At the r2SCAN ΔSCF on r2SCAN+rVV10 geometries level, a C atom (in C5H13AlO; bonded to H, O and 2 C) of reacted AlMe2(OiPr) (turned into C5H13AlFO (with F from the slab, on Si)) on Si(100)-(2×1), with one F on each dimer atom (coverage 0.85 per nm²) (remark: not checked against measurements; other products may be lower) shows an initial-state part of the C 1s shift (relative to C bonded to H, O and 2 C in gaseous AlMe2(OiPr)) of 2.39 eV. According to r2SCAN ΔSCF on r2SCAN+rVV10 geometries, a C atom (bonded to O and 2 C; one of 2 alike) of intact adsorbed acetylacetone (enol) on SiO₂ (amorphous, dried, strained and exposed Si, free OH: 1.4/nm²) (coverage 0.69 per nm²) (remark: not checked against measurements; one small patch, and a learned potential made the glass; the surface is metastable, as it has a lower form; at best metastable, as a reacted form is lower) has an initial-state part of the C 1s shift (relative to C bonded to O and 2 C in gaseous Hacac, 1.25, 1.43 and 1.50 Å from its heavy neighbours) of 2.06 eV. According to r2SCAN ΔSCF on r2SCAN+rVV10 geometries, a C atom (bonded to 3 H and N; one of 10 alike) of intact adsorbed Ta(NMe2)5 on clean (100) surface of TiN (coverage 0.86 per nm²) (remark: not checked against measurements) has an initial-state part of the C 1s shift (relative to C bonded to 3 H and N in gaseous Ta(NMe2)5, after adding the adsorbate-free surface's work function) of 0.17 eV. At the r2SCAN ΔSCF on r2SCAN+rVV10 geometries level, a C atom (in C8H13Pt; bonded to 3 H and Pt) of the adsorbed product of the step Pt(MeCp)Me3 → Pt(MeCp)Me2* + Me* on adsorbate-free Mo(110) (coverage 0.89 per nm²) (remark: not checked against measurements; the product may have lower forms) shows an initial-state part of the C 1s shift (relative to C bonded to 3 H and Pt in gaseous Pt(MeCp)Me3, after adding the adsorbate-free surface's work function) of 0.83 eV. At the r2SCAN ΔSCF on r2SCAN+rVV10 geometries level, a C atom (in C14H17Ru; bonded to H, 2 C and Ru; one of 5 alike) of the adsorbed product of the step Ru(EtCp)2 → C14H17Ru* + H* (Ru(EtCp)2 dissociates at a C-H bond of an ethyl's CH3) on adsorbate-free Ru(0001) (coverage 0.99 per nm²) (remark: not checked against measurements; the product may have lower forms) shows an initial-state part of the C 1s shift (relative to C bonded to H, 2 C and Ru in gaseous Ru(EtCp)2, 1.43, 1.43 and 2.18 Å from its heavy neighbours, after adding the adsorbate-free surface's work function) of 2.25 eV. At the r2SCAN ΔSCF on r2SCAN+rVV10 geometries level, a C atom (bonded to O and Co; one of 2 alike) of intact adsorbed CoCp(CO)2 on clean α-Al₂O₃(0001) surface (coverage 0.73 per nm²) (remark: not checked against measurements) shows an initial-state part of the C 1s shift (relative to C bonded to O and Co in gaseous CoCp(CO)2) of 1.77 eV. According to r2SCAN ΔSCF on r2SCAN+rVV10 geometries, a C atom (in C9H15Pt; bonded to 3 H and Pt; C-Pt 2.04 Å; one of 2 alike) of the adsorbed product of the step Pt(MeCp)Me3 → C9H15Pt* + H* (Pt(MeCp)Me3 dissociates at a C-H bond of the ring's methyl) on adsorbate-free Ir(111) (coverage 0.98 per nm²) (remark: not checked against measurements; the product may have lower forms) has an initial-state part of the C 1s shift (relative to C bonded to 3 H and Pt in gaseous Pt(MeCp)Me3, after adding the adsorbate-free surface's work function) of 2.69 eV.